When ZrIrCu in Cmcm is calculated with r²SCAN, the mean atomic volume is 16.4 Å³/atom.

When TmCoSi in Pnma is calculated with r²SCAN, the mean atomic volume is 16.0 Å³/atom.